First-principles data

1. SrAcFeO4 (I4mm), Co substituting for Fe, 1 in 5: hybrid DFT (HSE06) M_tot per cell 20 μB, maximum local spin moment 4.092 μB
2. tetragonal ZrGeO4 (I4_1/a), vanadium on the zirconium site, 1 out of 8: DFT (PBEsol) M_tot per cell 1 μB, maximum local spin moment 0.908 μB
3. orthorhombic K7TaAs4 (Pmn2_1), neutral vacancy on the potassium sublattice (V_K) (9-fold site), 24 atoms/cell: BEEF-vdW M_tot per cell 0.999 μB, maximum local spin moment 0.136 μB
4. In6Ga2PtO8 (Fm-3m), Hg substituting for In, 1 in 12: DFT (r2SCAN) M_tot per cell 1 μB, maximum local spin moment 0.047 μB
5. InAl3P4 (R3m), Cd substituting for In, 1 in 4: TPSS (remark: doubtful: the moment doesn't fit the electron count, so bands are partly filled on this k-mesh) M_tot per cell 0.556 μB, maximum local spin moment 0.074 μB
6. monoclinic CaZn3F8 (Cm), neutral vacancy on the fluorine sublattice (V_F) (site 2 of 8), 36 atoms/cell: DFT-LDA (remark: doubtful) M_tot per cell 0.000 μB, maximum local spin moment 0.000 μB
7. monoclinic ZnS (Cm), cobalt on the zinc site (Co_Zn) (site 2 of 5), 1 out of 15: optB86b-vdW+SOC M_tot per cell 2.958 μB, maximum local spin moment 2.268 μB, maximum absolute m_orb over all atomic sites 0.155 μB
8. rhombohedral Na2CaSnBr6 (R3), neutral hydrogen at an interstitial site (H_i), 30 atoms/cell: DFT (r2SCAN) M_tot per cell 1 μB, maximum local spin moment 0.277 μB
9. CdCrF6 (R-3), Bi substituting for Cd, 1 in 4: PBEsol+U M_tot per cell 9.001 μB, maximum local spin moment 2.487 μB
10. trigonal Hf2CN4 (P-3m1), bismuth on the hafnium site (Bi_Hf), 1 out of 8: LAK M_tot per cell 1 μB, maximum local spin moment 0.133 μB
11. Na3GaF6 (R-3), neutral F interstitial, 30-atom cell: DFT (r2SCAN) M_tot per cell 1 μB, maximum local spin moment 0.616 μB
12. BaCa3Se4 (P4/mmm), neutral Ca vacancy (site 2 of 2), 32-atom cell: DFT (r2SCAN) (remark: doubtful: the moment doesn't fit the electron count, so bands are partly filled on this k-mesh) M_tot per cell 1.482 μB, maximum local spin moment 0.270 μB